When an In atom (bonded to 4 O; 3.73 Å from the defect) at an O vacancy holding one H (charge -1; as H on metal; the missing O was bonded to 2 In and 1 Zn; nearest metals In at 1.6 Å, In at 1.8 Å, Zn at 2.2 Å, Zn at 2.6 Å and In at 3.4 Å) in InGaZnO$_4$ (amorphous, low density, 5.24 g/cm³) is calculated with r²SCAN (remark: not checked against measurements; a learned potential made the glass; metals trap two of the electrons, and in HSE06 such forms are almost never as stable as charge +1; without the cell's charged background, about 0.2 eV higher per unit of positive charge; with the core hole its sign may differ), the initial-state ΔBE(In 1s) vs. the In mean in the defect-free film is 0.30 eV and the initial-state In 1s core-level binding energy shift relative to the same atom in the defect-free structure is 0.13 eV.
We ran RPBE at r²SCAN's lattice on a complex of a N dopant on an O site and F in an interstitial position (N$_\text{O}$–F$_\text{i}$) in α-quartz silicon dioxide (charge 0, C1 symmetry, local vibrational mode: the only one, shared by the defect's N and F, in a phonon gap) (remark: its lab check passed, but had no case like this) and found that its harmonic frequency is 950 cm^-1.
When the surface reaction Ru(CH$_2$CHCHCH$_2$)(ads) + O(ads) → Ru(CH$_2$CHCCH$_2$)(ads) + OH(ads) on Ru(10-15) is calculated with harmonic transition-state theory on optB88-vdW//rev-vdW-DF2 (remark: the same calculation in rev-vdW-DF2 missed its lab check on barriers), the log10 of the forward rate constant in s⁻¹ at 200 °C, per site at unit coverages is -7.9, the log10 of the forward rate constant in s⁻¹ at 300 °C, per site at unit coverages is -4.3, the log10 of the forward rate constant in s⁻¹ at 400 °C, per site at unit coverages is -1.7 and the base-10 logarithm of the per-site reverse rate constant in s⁻¹ at 300 °C and unit coverages is 0.4.
We ran rev-vdW-DF2//r²SCAN+rVV10 on the reaction Si-H* + Hf(MeCp)2Me(OMe) → Si-Me* + HfH(MeCp)2(OMe) (Hf(MeCp)2Me(OMe) = methoxo(methyl)bis(methylcyclopentadienyl)hafnium) on Si(100)-2×1:H, with a single H on every dimer atom (slab cell with a surface area of 1.18 nm²) (remark: r2SCAN+rVV10 missed its lab check on barriers) and found that its activation barrier relative to the adsorbed state is 1.38 eV and its ΔE$_{TS}$ (vs. separated reactants) is 0.73 eV.
We ran r²SCAN+rVV10 on the reaction MoO2Cl2 → MoO2Cl* + Cl* on bare NiAl(110) (0.92 nm² cell) (remark: this method missed its lab check on barriers; a higher saddle may lie on the way; a structure isn't fully relaxed) and found that its activation barrier relative to the adsorbed state is 0.15 eV.
When polar orthorhombic (Pca21) ZrO2 with Mg on 3.12% of the cation sites and compensating vacancies on 1.56% of the O sites ((111) film at -1% biaxial strain, one quasi-random Zr31MgO63 cell, uniform polarization reversal with oxygen crossing the cation planes, through Pbcm) is calculated with r²SCAN (remark: the same calculation in r2SCAN+rVV10 missed its lab check; real films switch at far lower fields), the intrinsic E$_c$ from the steepest slope of the path (forward) is 14.2 MV/cm and the backward-switching intrinsic E$_c$, from the steepest gradient of the energy–polarization path is 14.2 MV/cm.
We ran RPBE on rescaled r²SCAN geometries on an isolated [110] nanowire with a diameter of 0.6 nm, made of cubic molybdenum (Im-3m) (8 atoms/cell) (remark: functionals differ widely on its moments) and found that its DOS at E$_F$ is 2.23 states/(eV atom).
We ran CCSD(T)//PBE0-D3(BJ) on the gas-phase reaction ReEt(CO)5 → Re(CO)5 + Et and found that its DH_298 (bond dissociation enthalpy) is 226.2 kJ mol⁻¹.